Simulation summary

- Sc5InN6 (space group Cmmm, orthorhombic): LAK (remark: doubtful) harmonic mean of the directional hole effective masses 0.543 m_0
- Al3P2As (space group P3m1, trigonal), +1.6% biaxial strain in the (0001) plane: LDA harmonic mean of the directional hole effective masses 0.300 m_0, E_strain 5.967 meV/atom, avg. in-plane stress (+ = tension) 2.814 GPa
- Ba3HfZr2O9 (space group P4/mmm, tetragonal): r2SCAN (remark: doubtful) harmonic mean of the directional hole effective masses 1.267 m_0
- ScGe2SbTe5 (space group P3m1, trigonal): r2SCAN harmonic mean of the directional hole effective masses 0.083 m_0
- Cd4SiS6 (space group Cc, monoclinic), +4.5% shear strain between [010] and [001]: PBEsol harmonic mean of the directional hole effective masses 1.560 m_0, E_strain 2.732 meV/atom, shear stress 0.859 GPa
- cesium triiodogermanate (space group P4/mbm, tetragonal), on the lattice of CsSnI3: PBE harmonic mean of the directional hole effective masses 0.132 m_0
- α-trizinc divanadate: PBE harmonic mean of the directional hole effective masses 1.550 m_0
- Hf2N2O (space group I4/mmm, tetragonal): PBE+U (remark: doubtful) harmonic mean of the directional hole effective masses 0.547 m_0
- ordered W0.75Mo0.25Se2 (space group Imm2, orthorhombic), -1% biaxial strain in the (001) plane: GFN1-xTB (tight binding) harmonic mean of the directional hole effective masses 0.700 m_0, E_strain 1.587 meV/atom, avg. in-plane stress (+ = tension) -1.373 GPa
- WMoS2Se2 (space group P-6m2, hexagonal): GFN1-xTB (tight binding) harmonic mean of the directional hole effective masses 1.050 m_0, arithmetic mean of the Voigt and Reuss shear moduli 29.79 GPa, isotropic Young's modulus in the Voigt–Reuss–Hill (VRH) scheme 75.46 GPa, elastic stiffness constant C11 166.6 GPa, elastic stiffness constant C12 31.88 GPa
- magnesium titanium trioxide (space group P4mm, tetragonal): mBJ (remark: doubtful) harmonic mean of the directional hole effective masses 1.536 m_0
- ordered AlP0.75As0.25 (space group P-4m2, tetragonal), +0.75% biaxial strain in the (001) plane: mBJ harmonic mean of the directional hole effective masses 0.391 m_0
- Ba2SrTi3O9 (space group Pm, monoclinic), -2.4% biaxial strain in the (001) plane: WC harmonic mean of the directional hole effective masses 1.237 m_0
- ScInN2 (space group R-3m): PBE harmonic mean of the directional hole effective masses 0.420 m_0, arithmetic mean of the Voigt and Reuss shear moduli 100.4 GPa, isotropic Young's modulus in the Voigt–Reuss–Hill (VRH) scheme 253.9 GPa, elastic stiffness constant C11 355.9 GPa, elastic stiffness constant C12 103.6 GPa
- BaCdMoWO8 (space group I-4, tetragonal): r2SCAN (remark: doubtful) harmonic mean of the directional hole effective masses 2.165 m_0
- ordered Ti0.5Zr0.5O2 (space group Pc, monoclinic): RPBE (remark: doubtful) harmonic mean of the directional hole effective masses 2.886 m_0
- ordered CuI0.25Cl0.75 (space group P-43m, cubic), -3% biaxial strain in the (111) plane, other dimensions held: r2SCAN harmonic mean of the directional hole effective masses 0.812 m_0, E_strain 15.70 meV/atom, avg. in-plane stress (+ = tension) -3.711 GPa
- KAlHf2O6 (space group Amm2, orthorhombic): r2SCAN (remark: doubtful) harmonic mean of the directional hole effective masses 2.164 m_0
- ZrGeO4 (space group P-4m2): r2SCAN (remark: doubtful) harmonic mean of the directional hole effective masses 1.576 m_0
- AgInPCl (space group P3m1, trigonal): revPBE harmonic mean of the directional hole effective masses 0.204 m_0
- Pb5Zr3Ti2O15 (space group R3m), -2.4% biaxial strain in the (0001) plane: PBE harmonic mean of the directional hole effective masses 0.756 m_0, E_strain 14.24 meV/atom, avg. in-plane stress (+ = tension) -6.603 GPa
- GdVO4 (space group I41/amd), +2% biaxial strain in the (110) plane, other dimensions held: PBE harmonic mean of the directional hole effective masses 4.764 m_0, largest on-site spin moment 6.780 μ_B, E_strain 8.987 meV/atom, avg. in-plane stress (+ = tension) 5.309 GPa
- PbBeS2 (space group P-6m2): rev-vdW-DF2 harmonic mean of the directional hole effective masses 0.912 m_0
- ordered W0.25Mo0.75S2 (space group Pmm2, orthorhombic), -1.2% biaxial strain in the (010) plane: GFN1-xTB (tight binding) (remark: doubtful: it relaxed to a cell whose proportions differ from the given one's by over 8%) harmonic mean of the directional hole effective masses 1.033 m_0, E_strain 3.228 meV/atom, avg. in-plane stress (+ = tension) -2.499 GPa